Simulation summary

C in R-3m, sheet, 4 layers by optB86b-vdW (remark: without LO-TO splitting) → ω_max(Γ) 1570 cm⁻¹
RuPdSi4 in R-3m by PET-OMat-S (machine-learned potential) (remark: without LO-TO splitting) → ω_max(Γ) 340 cm⁻¹